Calculated properties

When tetragonal Pd-In compound PdIn2 (I4/mcm, #140) is calculated with hybrid DFT (HSE06) (remark: doubtful), the near-Fermi-level density of states (DOS, window half-width ≈ 0.2 eV) is 0.301 states/eV per atom. We ran DFT (r2SCAN) on a film with its surfaces parallel to the (11-20) planes of Sr-Rh-Zn compound SrRh2Zn (about 11 Å thick (on the ordered crystal's own axes), with Ru for the outermost Rh) and found that its theoretical VBM–CBM gap is 0.00 eV. We ran DFT-PBEsol on the (100) face of tetragonal CaRuNiSi2 (calcium ruthenium nickel silicide) (I-4m2, #119) (7.9 Å film) and found that its near-Fermi-level density of states (DOS, window half-width ≈ 0.2 eV) is 0.501 states/eV per atom. When a tin-on-aluminum substitution (Sn_Al) (site 1 of 4) in trigonal Al2GaAsSb2 (P3m1, #156) (1 in 16) is calculated with r²SCAN+rVV10, the substitutional energy is 1.20 eV. We ran BEEF-vdW on a film with its surfaces parallel to the (100) planes of V-Mo compound V6Mo (about 9 Å thick ({332} on the underlying cubic axes), with Ti for the outermost V) and found that its work function Φ is 3.62 eV. When tetragonal Hf-Mo-Al compound Hf6MoAl (I4/mmm, #139) is calculated with DFT (r2SCAN), the volume is 20.4 Å³/atom. When Hf3Zn2 (P4/mmm) is calculated with DFT (r2SCAN), the near-Fermi-level density of states (DOS, window half-width ≈ 0.2 eV) is 0.545 states/eV per atom. When neutral antisite aluminum on the silver sublattice (Al_Ag) in cubic Ru-Pt-Ag-Al compound RuPtAgAl (F-43m, #216) (32-atom cell, from the pure elements) is calculated with DFT (r2SCAN), the formation energy E_f is -3.79 eV. When orthorhombic Zr2TiN (zirconium titanium nitride) (Immm, #71) is calculated with vdW-DF-C09 (remark: doubtful: it includes the strain energy of another functional's geometry), the ΔEf is -1.17 eV atom⁻¹. When a silicon-on-aluminum substitution (Si_Al) in cubic Cs2LiAlCl6 (cesium lithium aluminum chloride) (Fm-3m, #225) (1 in 4) is calculated with mBEEF, the net spin magnetisation per cell is 1 μ_B and the maximum site-projected spin moment is 0.311 μ_B. When orthorhombic Hf-Zn-Ga-Al compound Hf4Zn5GaAl6 (Fmmm, #69) (middle pair) is calculated with optB88-vdW (remark: doubtful: the average over energy may be far from the value at the Fermi level itself, and can even change the other way), the near-Fermi-level density of states (DOS, window half-width ≈ 0.4 eV) is 0.272 states/eV per atom. When the (10-10) face of hexagonal In3Ga4Ge2 (indium gallium germanide) (P-62m, #189) (12.5 Å film) is calculated with SevenNet-l3i5 (machine-learned potential), the surface energy per unit area is 0.30 J/m^2.